[DFT (r2SCAN)] low-density amorphous InGaZnO₄ (4.75 g/cm³), In atom (bonded to 5 O; 3.66 Å from the defect) at interstitial H (charge +1; as a hydroxyl; nearest metals Ga at 2.6 Å, In at 2.8 Å, Ga at 2.9 Å, Zn at 3.0 Å and Zn at 3.4 Å) (remark: such values missed their lab check, which had only other elements; a learned potential made the glass): quadrupole coupling C_Q of ¹¹⁵In = 238 MHz, field-gradient asymmetry η = 0.81